{"formula": "α-quartz silicon dioxide", "sg": "P3221", "case": "complex of S substituting for O and Mg substituting for Si (S_O–Mg_Si), charge -1, spin 1/2, about C1 symmetry, nucleus: S with 1 Si at 2.08 Å and 1 Mg at 2.53 Å, part of the defect and with the most spin", "xc": "DD-PBE0 on HSE06 geometries", "remark": "the isotropic part lacks core polarization", "³³S Fermi contact hyperfine coupling [MHz]": 30.4, "uniaxial hyperfine constant (A∥ − a)/2 of sulfur-33 [MHz]": 80.2}
{"formula": "MoP", "sg": "P-6m2", "case": "C trapped at a vacancy of Mo, C next to 3 P and 1 Mo", "xc": "RPBE on rescaled r2SCAN geometries", "remark": "not checked against measurements", "Eb of interstitial C to the vacancy (no ZPE, Eb > 0 for attraction) [eV]": 1.59, "energy released when the vacancy captures an interstitial C atom (positive if exothermic, with r²SCAN zero-point correction) [eV]": 1.55}
{"formula": "bare rhodium (111) substrate", "case": "band of the Rh-F stretch of F bonded to Mo and Rh (mixed with the skeletal bend at Mo bonded to five F and three Rh; 2 modes per cell) at the reacting site after the step MoF6 → MoF5* + F*, 1.0 nm² supercell", "xc": "r2SCAN+rVV10", "remark": "such values missed their lab check in r2SCAN+rVV10; the product may have lower forms", "intensity-weighted ⟨ν̃_harm⟩ [cm⁻¹]": 317}
{"formula": "amorphous InGaZnO_x (In/Ga/Zn molar ratio 1/2/1)", "case": "interstitial H (charge 0; as H on metal; nearest metals Zn at 1.9 Å, Ga at 2.7 Å, Ga at 3.0 Å, Ga at 3.2 Å and Zn at 3.4 Å)", "xc": "HSE", "remark": "not checked against measurements; a learned potential made the glass; the structure isn't a minimum in HSE06", "energy relative to the average of the two neighboring charge states, positive if this configuration is never stable, with only the hydride counted at -1 [eV]": 2.08}
{"formula": "wolfram", "sg": "Pm-3n", "case": "one phosphorus atom captured by a single vacancy, most stable inequivalent W site, P coordinated by 10 W, vacancy formation included, P from PH3 releasing H2", "xc": "r²SCAN", "remark": "not checked against measurements", "solution energy without ZPE correction [eV]": 1.06, "zero-point-corrected energy of solution ΔE_sol [eV]": 0.86}
{"formula": "sinoite (disilicon dinitride oxide)", "case": "complex of P substituting for Si and Al substituting for Si (P_Si–Al_Si), charge +1, spin 1/2, about C1 symmetry, nucleus: N with 2 Si at 1.76 to 1.77 Å and 1 Al at 1.92 Å, with the most spin", "xc": "DD-PBE0 on HSE06 geometries", "isotropic part of the nitrogen-14 hyperfine tensor [MHz]": 26.6, "¹⁴N dipolar HFCC A_dip (A∥ = A_iso + 2A_dip) [MHz]": 38.2, "CQ(¹⁴N) [MHz]": 4.86, "spin density integrated over the atom's Voronoi cell [electrons]": 0.813}
{"formula": "tantalum mononitride", "sg": "P-62m", "case": "Ag substituting for Ta (Ag_Ta), lowest-energy inequivalent site, rich limits bounded by the elemental phases or spontaneous vacancy formation, competing compounds not considered", "xc": "PBEsol on r2SCAN geometries", "remark": "not checked against measurements; may not be converged with the cell's size", "defect formation energy of dissolved Ag, Ta-rich chemical potentials, bulk Ag reference [eV]": 4.45, "defect formation energy of dissolved Ag, N-rich chemical potentials, bulk Ag reference [eV]": 1.76}
{"formula": "adsorbate-free Ta(110) surface", "case": "ordered monolayer of the amine C18H39N (R-NH2 → RNH2*, R = octadecyl), 5.21 molecules/nm², 2 per cell", "xc": "rev-vdW-DF2", "remark": "this kind of calculation missed its lab check; such tilts were far too large", "mean polar angle of the tail axes w.r.t. the surface normal [degrees]": 23.5}
{"formula": "reaction Ni(CH2CHCH2)(Cp)* → Ni(CH2CHCH)(Cp)* + H* on Ni/Si-terminated NiSi(111) precovered with 1.7 CH2CHCH2 per nm²", "case": "1.16 nm² surface supercell", "xc": "optB88-vdW//rev-vdW-DF2", "remark": "the same calculation in rev-vdW-DF2 missed its lab check on clean surfaces' barriers", "ETS − EIS, with the adsorbed reactant as initial state [eV]": 1.22, "apparent activation barrier, referenced to the gas-phase reactant [eV]": -0.79}
{"formula": "aqueous-phase [Rh(C2H3N3)(H2O)5]3+", "case": "octahedral, singlet, ligand bound by 1 ring N, protonated at ring N; ligand, in any protonation state: 1,2,4-triazole", "xc": "ωB97M-V/SMD//B3LYP-D4 with 12 explicit outer waters", "total charge on the outer waters from IAO population analysis [e]": 0.94}
{"formula": "amorphous In-Ga-O with In:Ga = 1:2", "case": "O atom (bonded to 1 In and 2 Ga; 3.03 Å from the defect) at an O vacancy with one H 3.4 Å away (charge +1; as H on metal; the missing O was bonded to 1 In and 3 Ga; the metals nearest to the vacant site are Ga at 1.8 Å, Ga at 2.0 Å, Ga at 2.2 Å, In at 2.7 Å and Ga at 3.3 Å)", "xc": "r²SCAN", "remark": "such values missed their lab check; a learned potential made the glass", "nuclear quadrupole coupling constant C_Q of ¹⁷O [MHz]": 5.23, "quadrupolar asymmetry": 0.28}
{"formula": "Si(100)-(2×1) slab with one OH at the same end of every dimer in a row and one H at the opposite end", "case": "N atom (bonded to 2 C and Al; accepting an H bond from O) of intact adsorbed Al(NMe2)3, adsorbed at a surface density of 0.85 × 10¹⁴ per cm²", "xc": "PBEsol ΔSCF on r2SCAN+rVV10 geometries", "remark": "its lab check passed, but had no case like this; the surface is metastable, as it has a lower form; at best metastable, as a reacted form is lower", "N 1s BE (vs. E_vac of the adsorbate-free surface, one-point calibration to experiment) [eV]": 402.55}
{"formula": "hydroxylated α-Al2O3(0001) termination with 15.3 μ-OH/nm²", "case": "Cl atom (bonded to Ta; accepting 2 H bonds from O; one of 5 alike) of intact adsorbed TaCl5, adsorbed at a surface density of 0.73 × 10¹⁴ per cm²", "xc": "HSE06 ΔSCF on r2SCAN+rVV10 geometries", "remark": "not checked against measurements; a bond of the surface opens", "EB(Cl 2p3/2) minus mean EB of the 5 Cl bonded to Ta in gaseous TaCl5 [eV]": -2.75}
{"formula": "gas-phase dissociative ionization e⁻ + P(NH2)(NHtBu)2 → P(NH2)(NHtBu)⁺ + NHtBu + 2 e⁻", "xc": "B2GP-PLYP-D3(BJ)//ωB97X-D3(BJ)", "remark": "not checked against measurements", "thermodynamic threshold (T = 0 K) [eV]": 8.68}
{"formula": "Ge(100) 2×1 with both atoms of every dimer bearing one Cl, and F in place of 4.7 Cl per nm²", "case": "removal of one surface atom as GeF4(g), surface unit cell of 1.28 nm²", "xc": "r2SCAN+rVV10", "remark": "not checked against measurements; an upper bound", "ΔE_rem (minimum over sites found, any ligands supplied by the surface) [eV]": 3.55}
{"formula": "interstitial H in amorphous In-Ge oxide (In:Ge = 5:1)", "case": "charge -1, as a hydroxyl whose O is bonded to In at 2.22 Å, In at 2.27 Å, In at 2.32 Å, with the next O 1.55 Å from H", "xc": "r²SCAN", "remark": "a learned potential made the glass; this method's wavenumbers just missed their lab check", "harmonic vibrational frequency of the O-H stretch [cm⁻¹]": 2902, "oxygen–hydrogen bond length [Å]": 1.005, "Bader charge of H [e]": 0.62}
{"formula": "4H-carborundum", "case": "Mo at an interstitial site (Mo_i), 4H polytype, charge +3, spin 3/2, about C3v symmetry, nucleus: C with 4 Si at 1.88 to 2.06 Å and 1 Mo at 2.11 Å, 2.11 Å from the atom with the most spin, mean of 3 alike", "xc": "HSE", "remark": "the ground state is unsure", "A_iso(¹³C) [MHz]": 1.87, "¹³C anisotropic hyperfine parameter b (A∥ = a + 2b) [MHz]": -3.11, "spin density integrated over the atom's Voronoi cell [electrons]": 0.219, "site-projected net spin of s character (PAW sphere) [electrons]": 0.004, "Np↑ − Np↓ in the atom's PAW sphere [electrons]": 0.105}
{"formula": "the reaction CH3CCH2N(CH3)CH3* → N(CH3)2* + CH3CCH2* on Al-terminated Ni2Al3(10-11)", "xc": "r2SCAN+rVV10//rev-vdW-DF2", "remark": "not checked against measurements", "ΔE of reaction with adsorbates at infinite separation [eV]": -0.73}
{"formula": "the second intermediate in the aqueous cleavage of the Si-Si bond of Si(OH)3-SiH2F (a cluster model of silicon) by water", "case": "3 further explicit waters, in pure water, associative path; at this point: with the bond broken and a new group on the center", "xc": "B3LYP-D4/C-PCM", "Si–Si(leaving group) distance [Å]": 4.238}
{"formula": "adsorbate-free Re(0001) surface", "case": "ordered monolayer of the thiol C12H26S (R-SH → RS* + ½ H2, R = dodecyl), 4.36 molecules/nm², 2 per cell", "xc": "rev-vdW-DF2", "remark": "this kind of calculation missed its lab check; such tilts were far too large", "mean polar angle of the tail axes w.r.t. the surface normal [degrees]": 39.5}
{"formula": "HfZrO4", "sg": "Pc", "case": "Cr on Hf's site, net spin 3 μB at charge -1 and 4 μB at charge -2", "xc": "DD-r2SCAN", "remark": "the host also self-traps holes; such barriers missed their lab check, and real ones can be far lower", "nonradiative hole capture barrier in the Marcus approximation, charge state -2 before capture [eV]": 1.70}
{"formula": "cubic Sc2O3", "sg": "Ia-3", "case": "vacancy of Sc, on the Sc site with 6 O neighbours at a mean 2.12 Å, net spin 0 μB at charge -1 and 1 μB at charge -2, in a metastable form at charge -2", "xc": "HSE", "remark": "one charge is never the lowest (negative U); a lower electronic state was found; the carrier changes its orbital on the way; one vibration describes it poorly; from an extrapolated curve; such barriers missed their lab check, and real ones can be far lower", "classical electron trapping barrier from configuration-coordinate potential energy curves, defect charge -1 before capture [eV]": 0.04}
{"formula": "IrCl(CO)3* → Ir(CO)3* + Cl* on Ir(111) precovered with 5.8 NH/nm²", "case": "1.03 nm² surface supercell", "xc": "RPBE//rev-vdW-DF2", "remark": "a bond is so stretched that an adsorbate may be little more than its pieces; the layer rearranges into a higher form than its reference, and a lower one may exist; the saddle has no imaginary mode on a rigid slab", "ETS − EIS, with the adsorbed reactant as initial state [eV]": 0.36}
{"formula": "β-Ga2O3", "sg": "C2/m", "case": "Se on O's site, on the O site with 3 Ga neighbours at a mean 1.91 Å, net spin 0 μB at charge +4 and 1 μB at charge +3, in a metastable form at charge +4", "xc": "HSE", "remark": "it has rearranged away from the named sites; one charge is never the lowest (negative U); an unsure charge correction; the carrier changes its orbital on the way; the host also self-traps holes; such barriers missed their lab check, and real ones can be far lower", "classical barrier to hole trapping by the defect in charge state +3, from configuration-coordinate curves [eV]": 0.12, "nonradiative hole capture barrier in the Marcus approximation, charge state +3 before capture [eV]": 0.05}